Calculated properties

Task: estimate the B2GP-PLYP-D3(BJ)//ωB97X-D3(BJ) result for the gas-phase dissociative ionization e⁻ + TeCl(NMe2) → TeCl + NMe2⁺ (rearranged) + 2 e⁻ (remark: not checked against measurements).
Answer: thermochemical threshold energy at 0 K 7.74 eV

Q: What does LAK on r²SCAN geometries give for an H atom (neighbours Zn at 1.65 Å (which has 3 O), Zn at 1.70 Å (3 O), Zn at 2.09 Å (2 O); nearest O at 2.63 and 2.64 Å) at an O vacancy holding one H (charge -1; as H on metal; the missing O was bonded to 4 Zn; nearest metals Zn at 1.6 Å, Zn at 1.8 Å, Zn at 2.1 Å, Zn at 2.3 Å and Zn at 3.1 Å) in amorphous GaZnO_x (Ga/Zn = 1/5) (remark: such values missed their lab check, which had only other elements; a learned potential made the glass; it may ionize in a larger cell; metals trap two of the electrons, and in HSE06 such forms are almost never as stable as charge +1)?
A: The quadrupole coupling C_Q of ²H is 0.051 MHz and the field-gradient asymmetry η is 0.88.

Task: estimate the PBEsol on HSE06 geometries result for a lanthanum substitutional on hafnium complexed with a tantalum substitutional on hafnium in monoclinic hafnium dioxide (charge -1, spin 1/2, about C1 symmetry, nucleus: Ta with 7 O at 1.98 to 2.25 Å, part of the defect and with the most spin).
Answer: net spin on the atom (in its Voronoi cell) 0.540 electrons

Task: estimate the optB88-vdW//rev-vdW-DF2 result for the elementary step HCHO* → HCO* + H* on the Ir(111) surface precovered by 2.5 Me-amd nm⁻² (1.61 nm² cell, Me-amd: N,N'-dimethylacetamidinate) (remark: the same calculation in rev-vdW-DF2 missed its lab check on clean surfaces' barriers; any barrier to entering the layer is left out).
Answer: energy of the transition state relative to the gas-phase reactant -0.95 eV

Q: What does HSE06 give for an O atom (bonded to 3 Hf at 1.99 to 2.24 Å; 3.6 Å from the defect's centre; 3.1 Å into the amorphous HfO2 from the interface) at interstitial O (charge +2; 5.4 Å into the amorphous HfO2 from the interface) in a stack of bilayer of a-HfO2 on top of a-SiO2 (remark: one small model of the interface; includes a wider rearrangement of the stack)?
A: The intrinsic-atomic-orbital (IAO) charge of O (ground state) is -0.78 e.

Task: estimate the HSE06 result for a nitrogen substitutional on oxygen complexed with a zirconium substitutional on lanthanum in hexagonal lanthanum(III) oxide (most stable configuration of each charge state) (remark: its two charges lie on unlike sites or axes; not checked against measurements).
Answer: transition level above valence band (0/-2) 4.93 eV, pressure coefficient of the transition level's height above the valence band (0/-2) 16 meV/GPa and pressure coefficient of the transition level's depth below the conduction band (0/-2) -10 meV/GPa

Q: What does r²SCAN on r²SCAN+rVV10 geometries give for a C atom (in C6H14N; bonded to 3 H and C; one of 4 alike) of the adsorbed product of the step SiH3(NiPr2) → SiH3* + NiPr2* on clean Ge(100)-p(2×2) with buckled dimers (0.78 nm⁻² coverage) (remark: the product may have lower forms)?
A: The Bader charge of C (ground state) is 0.10 e, the Bader charge of C (with the core hole, counting its charge) is -1.12 e, the adsorbate's gain of Bader electrons with the core hole (which overstates the charge transfer) is 0.15 and the range of the initial-state C 1s shifts over the like atoms (highest less lowest) is 0.20 eV.

Q: What does optB86b-vdW on r²SCAN geometries give for a gold substitutional on aluminum in titanium aluminum nitride (Ti2AlN) (space group P63/mmc) (remark: not checked against measurements)?
A: The solution energy (against bulk Au and bulk Al) is 0.07 eV.